Calculated properties

LAK + Landauer transport gives interstitial oxygen at an asymmetric 70° grain boundary in hexagonal close-packed ruthenium, boundary planes (10 -6 -4 1)/(8 -6 -2 -9) (137 sites prescreened with a machine-learned potential, this one at rank 41 from the most stable, 0.99 solute atoms per square nanometre) (remark: the same calculation in r2SCAN missed its lab check on pure metals' clean boundaries; it moved off that site as it relaxed) an added area-specific resistance vs. the undoped boundary of 0.006 fΩ m², a Sharvin-corrected specific resistance of 0.771 fΩ m², a 1 − T̄ for electrons incident from the (10 -6 -4 1) grain (T̄ = mean transmission probability) of 52.0 %, a 1 − T̄ for electrons incident from the (8 -6 -2 -9) grain (T̄ = mean transmission probability) of 57.8 % and a conductance per area from the Landauer formula of 0.7121 ×10¹⁵ S/m².

LAK + Landauer transport predicts that Ti at the Σ5 (001) twist grain boundary in bcc Mo (substituting for Mo, 1.01 solute atoms per nm²) (remark: the same calculation in r2SCAN missed its lab check on pure metals' clean boundaries; the solute hardly binds there; the solute's site lies off the boundary plane; may not be converged) has an added area-specific resistance vs. the undoped boundary of 0.010 fΩ m², a Sharvin-corrected specific resistance of 1.20 fΩ m², a mean reflection coefficient for electrons of 58.9 % and a conductance per area from the Landauer formula of 0.4915 ×10¹⁵ S/m².